Calculated properties

[B2GP-PLYP-D3(BJ)//ωB97X-D3(BJ)] gaseous WMe3, name: trimethyltungsten (remark: not checked against measurements): VIE = 7.11 eV, vertical electron affinity = 0.11 eV, electron affinity E(optimized neutral) − E(optimized anion) = 0.16 eV, vertical detachment energy of the anion = 0.15 eV
[optB88-vdW//r2SCAN+rVV10] bare TiN(100), reaction [C6H4N3]* + MoO2Cl2 → Cl* + [C6H4N3]MoO2Cl* at a full inhibitor layer of benzotriazole (bound by benzotriazole → C6H4N3* + ½ H2; 5.0 per nm²), less one molecule per cell,, 1.78 nm² cell (remark: not checked against measurements; an unconfirmed saddle): TS energy relative to separated reactants = 1.15 eV
[r2SCAN+rVV10] surface-hydroxylated α-Al2O3(0001) with bridge-bonded OH at an areal density of 15.3 nm⁻², band of the bend of OH bonded to two Al (mixed with the bend of OH bonded to two Al and Mo; the 2nd highest in wavenumber of 4 such; 2 modes per cell) at the reacting site after the step O-H* + MoOCl4 → O-MoOCl3* + HCl, 1.4 nm² per periodic cell (remark: such values missed their lab check in r2SCAN+rVV10; the product may have lower forms): mean harmonic wavenumber weighted by IR intensity = 930 cm-1
[HSE06 on r2SCAN geometries] amorphous oxide of In and Ga in the atomic ratio 1:2, O atom (neighbours Ga at 1.91 Å (which has 4 O), In at 2.18 Å (5 O), In at 2.27 Å (6 O), In at 2.42 Å (4 O); 3.4 Å from the defect) at an O vacancy (charge +1; the missing O was bonded to 1 In and 2 Ga; nearest metals In at 2.1 Å, Ga at 2.3 Å, Ga at 2.4 Å, In at 3.1 Å and Ga at 3.5 Å) (remark: not checked against measurements; a learned potential made the glass; this form is never the stable one in HSE06): one-third of the trace of the ¹⁷O hyperfine tensor = -72.4 MHz, principal ¹⁷O hyperfine coupling constant of smallest magnitude = -61.4 MHz, principal ¹⁷O hyperfine coupling constant of intermediate magnitude = -62.0 MHz, largest-magnitude principal value of the ¹⁷O hyperfine tensor = -93.8 MHz
[ωB97M-V//ωB97X-D3(BJ)] bimolecular gas-phase addition step SiH4 + WO2Cl2 → WH(O)(SiH3O)Cl2 (remark: not checked against measurements): singlet TS enthalpy relative to isolated reactants (T = 298 K) = 64.5 kJ/mol
[HSE06 + Boltzmann transport with a constant relaxation time] RuTa in No. 123, after r2SCAN structural relaxation (remark: the same calculation in r2SCAN missed its lab check on Hall coefficients for a constant mean free path; the lattice has imaginary phonons at 295 K in one or more functionals; the mean Hall coefficient's sign depends on the scattering that is assumed): low-field Hall coefficient R_0 for H ∥ a at T = 295 K = -0.156 ×10⁻¹⁰ m³/C, low-field ordinary R_H (295 K, H ∥ c) = -0.327 ×10⁻¹⁰ m³/C, direction-averaged initial slope dρ_H/dB of the ordinary Hall resistivity at 295 K (negative if electron-like) = -0.213 ×10⁻¹⁰ m³/C
[PBEsol] α-cristobalite SiO2(101) surface with 4.9 single silanol groups per nm², band of the O-H stretch of hydrogen-bonded OH bonded to Si (one mode per cell) at the reacting site after the step O-HfCl3* + H2O → O-HfCl2(OH)* + HCl (earlier: HfCl4 binds at O-H and loses Cl as HCl), 1.6 nm² per periodic cell (remark: such values missed their lab check in r2SCAN+rVV10; the product may have lower forms): harmonic vibrational frequency = 3144 cm-1
[PBEsol] an O vacancy in a stack of monoclinic HfO2(010) between Pt(111) electrodes, 2.1 Å from the electrode's outer plane at interface 2, at a site bonded to 3 Hf + 1 Pt, 9.4×10¹³ per cm² (remark: one site in one model; not checked against measurements): defect formation energy for electrons exchanged with the electrode Fermi level, with respect to O2 molecules = 2.74 eV, scavenging energy for moving this site's O to an interstitial site inside the electrode (negative = favourable) = 3.83 eV, E(O moved to nearer interface) − E(O at this site) = 0.01 eV
[ωB97X-D3(BJ)] gaseous Ru(acac)2(CO)2⁺, doublet, cation of: bis(acetylacetonato)dicarbonylruthenium: Hirshfeld charge on Ru = 0.56 e, Hirshfeld charge on each acetylacetonato ligand = 0.06 e, Hirshfeld partial charge on each coordinated CO = 0.16 e, unpaired spin population on ruthenium from Hirshfeld analysis = 0.60, Hirshfeld spin population on each acetylacetonato ligand = 0.20, Hirshfeld spin population per carbonyl ligand = 0.01
[LC-ωPBE-D3(BJ)/SMD//B3LYP-D4 with no outer waters] aqueous equilibrium [GaF4(H2O)2]⁻ + F⁻ ⇌ [GaF5]²⁻ + 2 H2O (remark: the same calculation in ωB97M-V/SMD missed its lab check; the method's mean absolute error on like measurements is 8.8 log units): lg K for complex formation at 25 °C = 13.0
[r2SCAN on HSE06 geometries] cassiterite (SnO2), Fe replacing Sn, charge +1, spin 3/2, about D2h symmetry, nucleus: Sn with 6 O at 2.06 to 2.08 Å, 5.74 Å from the atom with the most spin, mean of 8 alike (remark: the ground state is unsure; the isotropic part lacks core polarization): isotropic ¹¹⁹Sn hyperfine coupling constant A_iso = -1.53 MHz, A_dip(¹¹⁹Sn) (A∥ = A_iso + 2A_dip) = -0.12 MHz
[LAK on r2SCAN geometries] In2O3 (amorphous), O atom (bonded to 4 In; 3.60 Å from the defect) at interstitial H (charge +1; as a hydroxyl; nearest metals In at 2.5 Å, In at 2.5 Å, In at 2.7 Å, In at 2.8 Å and In at 2.9 Å) (remark: such values missed their lab check; a learned potential made the glass): nuclear quadrupole coupling constant C_Q of ¹⁷O = 1.81 MHz